Simulation summary

BaCoS2O8 in C2/m by r2SCAN meta-GGA → reflectance at 589 nm 6.782 %, real refractive index (589 nm) 1.704, extinction coefficient κ (λ = 589 nm) 0.017, real refractive index (193 nm) 1.862, extinction coefficient κ (λ = 193 nm) 0.036
Bi2Ga (110) surface in I4/mmm, 13.2 Å film by DFT (PBEsol) → surface energy 0.42 J m-2
Rh2MoMg in P4/mmm, Rh_Mo^{0} defect, 32-atom cell, from the pure elements by PET-OMat-S (machine-learned potential) → ΔE_f 0.16 eV
β-cobalt aluminide, As_Al defect, 6.25% As by DFT (PBEsol) → N(E) within ~0.4 eV of E_F 0.572 states/eV per atom, spin polarisation of the electronic states near the Fermi level 9.10 %, total magnetic moment per cell 1.829 μ_B, maximum local spin moment 0.133 μ_B
NiRhP (10-10) surface in P-62m, 20.4 Å film by DFT (PBEsol) → surface energy 1.81 J m-2
AlFeMnMo in F-43m by PBEsol+SOC → calculated band gap 0.00 eV
Ag6NbTa2 in R-3m by HSE06 hybrid DFT → formation enthalpy 0.35 eV/atom
Al2Fe3Si3 in P-1, Co_Al defect (15-fold site), 1 in 8 by r2SCAN meta-GGA → lattice parameter a 4.562 Å, b 6.273 Å, c 7.385 Å, mean distance between the dopant and its 15 nearest neighbours 2.756 Å, relative change in volume per atom 0.066 %
Ag2ClBr in I-42d, (110) surface, 4.2 Å film by MS2 → calculated minimum vertical band gap 2.449 eV
KFeFCl2 in P4/mmm, O substituting for F, 1 in 6 by DFT (PBEsol) (remark: doubtful) → total magnetic moment per cell 0.000 μ_B, maximum local spin moment 3.303 μ_B
ordered Zr2FePtSb0.5As1.5 in C2 by MACE-MPA-0 (machine-learned potential) → volume per atom 18.6 Å3/atom
Ga2SrSi2 (11-20) surface in P-3m1, 8.4 Å film by DFT-LDA (remark: doubtful) → WF 3.24 eV